Computed values

| compound | space group | functional | remark | result |
|---|---|---|---|---|
| Zr₃AlC₂ MAX phase | - | r²SCAN | metallic, and in good metals electrons carry most of the heat | κel at 300 K from the Wiedemann–Franz relation 23 W m⁻¹ K⁻¹; Pugh's ratio B/G 1.33; longitudinal sound velocity 7.33 km/s; transverse sound velocity 4.49 km/s; average acoustic velocity 4.96 km/s; θD 586 K; theoretical minimum κL 1.4 W m⁻¹ K⁻¹ |
| Y₈P₄S₃ | C2/m | r²SCAN | - | shear elastic modulus 56.5 GPa; Young's modulus 139 GPa; ν 0.23; mass per unit volume 4.43 g cm⁻³; bulk modulus B 85.6 GPa; elastic anisotropy (universal index) 0.46 |
| LiLa₂RuO₆ | P2₁/c | r²SCAN | - | number of 5d electrons per lanthanum atom in filled states 1.1; occupied La 5d band centre relative to the VBM -3.17 eV; number of 4f electrons per lanthanum atom in filled states 0.2; occupied La 4f band centre relative to the VBM -2.21 eV; number of 4d electrons per ruthenium atom in filled states 5.5; occupied Ru 4d band centre relative to the VBM -4.20 eV |
| La₆Co₂Cu | Immm | r²SCAN | - | ΔEf -0.03 eV atom⁻¹ |
| KCuMnSe₂S | Cmcm | r²SCAN | - | average Bader volume of K 20.4 Å³; average Bader volume of Cu 12.7 Å³; average Bader volume of Mn 10.8 Å³; average Bader volume of Se 31.0 Å³; average Bader volume of S 24.1 Å³ |
| Sr₂La₂CuMnO₈ | C2/m | r²SCAN+U | - | mh at 8° to [001] 0.72 m₀; mh* along b 2.7 m₀; hole effective mass mh* at 8° from the (100) normal 4.2 m₀ |
| La₃Rh₂PtSn₃ | P-62m | r²SCAN | - | imaginary part of the interband dielectric function at 0.5 eV 26; imaginary part of the interband dielectric function at 0.75 eV 10; imaginary part of the interband dielectric function at 1 eV 12; imaginary part of the interband dielectric function at 1.25 eV 20; imaginary part of the interband dielectric function at 1.5 eV 25; imaginary part of the interband dielectric function at 2 eV 21 |
| C₁₆H₁₆BeN₂O₃ | P-1 | r²SCAN+rVV10 | - | CBM effective mass 4.40 m₀ |
| CaCoTeO₅ | C2/c | r²SCAN+U | - | average Bader charge of Ca 1.66 e; average Bader charge of Co 1.37 e; average Bader charge of Te 3.45 e; average Bader charge of O -1.30 e |
| MnAg₃Au₄ | I4/mmm | r²SCAN | - | elastic constant C11 151 GPa; elastic constant C12 105 GPa; elastic constant C13 116 GPa; elastic constant C33 154 GPa; elastic constant C44 50.3 GPa; elastic constant C66 27.0 GPa |
| SrCaMgSbAs | Cmc21 | r²SCAN+rVV10 shifted to the HSE06 gap | - | computed absorption edge offset above Eg 0.21 eV; photon energy hν at the 10 per micron onset of direct absorption 2.61 eV; optical absorption coefficient for vertical transitions at a wavelength of 589 nm 3.3 per μm; ideal solar cell efficiency for a 0.5 μm thick absorber with direct absorption only 23.5 % |
| MnRhPt₁₄ | Amm2 | r²SCAN | - | atomic volume 15.2 Å³ per atom |